Compound	Theory	Remark	Dissociation energy at 0 K [eV]
GeFBr<sub>2</sub>⁻ + Br dissociation channel of isolated GeFBr<sub>3</sub>⁻	ωB97M-V//ωB97X-D3(BJ)	not checked against measurements	1.42
gas-phase elimination of atomic hydrogen from AlH<sub>2</sub>(NH<sub>3</sub>)⁺ yielding AlH(NH<sub>3</sub>)⁺	ωB97M-V//ωB97X-D3(BJ)	not checked against measurements	3.58
gas-phase dissociation GeH2(vinyl)⁺ → GeH(vinyl) + H⁺	ωB97M-V//ωB97X-D3(BJ)	not checked against measurements	8.62
gas-phase dissociation PH2(SMe)⁻ → PH(SMe)⁻ + H	ωB97M-V//ωB97X-D3(BJ)	not checked against measurements; the ion is at best metastable	1.63
gas-phase dissociation Bi(NMe2)⁻ → Bi + NMe2⁻	ωB97M-V//ωB97X-D3(BJ)	not checked against measurements	2.22
the gas-phase dissociation OsCl4⁺ → OsCl3 + Cl⁺	ωB97M-V//ωB97X-D3(BJ)	not checked against measurements	6.54
formation of the Cl⁺ fragment ion from gaseous In(SiCl<sub>3</sub>)Cl<sub>2</sub>⁺ by neutral loss of In(SiCl<sub>3</sub>)Cl	ωB97M-V//ωB97X-D3(BJ)	not checked against measurements	7.21
the gas-phase dissociation TiCl4(PH3)⁺ (in loosely held pieces) → TiCl4 + PH3⁺	ωB97M-V//ωB97X-D3(BJ)	not checked against measurements; DFT may falsely share the charge between the ion's pieces	0.65
F⁻ formation from gas-phase ClF<sub>3</sub>⁻ by neutral loss of ClF<sub>2</sub>	ωB97M-V//ωB97X-D3(BJ)	not checked against measurements	2.15
OH elimination from gaseous SnCl(OH)⁺ yielding SnCl⁺	ωB97M-V//ωB97X-D3(BJ)	not checked against measurements	1.36
H⁻ formation from gas-phase IrH(CO)<sub>3</sub>⁻ by neutral loss of Ir(CO)<sub>3</sub>	ωB97M-V//ωB97X-D3(BJ)	not checked against measurements	3.96
gas-phase dissociation NbMe2⁻ → NbMe + CH3⁻	ωB97M-V//ωB97X-D3(BJ)	not checked against measurements; a ground state's spin is unsure	3.35
gas-phase dissociation SiMe2(NCO)⁺ → SiMe2 + NCO⁺	ωB97M-V//ωB97X-D3(BJ)	not checked against measurements	9.25
gas-phase dissociation SiCl2(NMe2)⁻ → SiCl(NMe2) + Cl⁻	ωB97M-V//ωB97X-D3(BJ)	not checked against measurements	1.38
the gas-phase dissociation FeCl2(CO)⁻ → FeCl(CO) + Cl⁻	ωB97M-V//ωB97X-D3(BJ)	not checked against measurements	2.40
the gas-phase dissociation SiEtCl2⁺ → SiEtCl + Cl⁺	ωB97M-V//ωB97X-D3(BJ)	not checked against measurements	9.24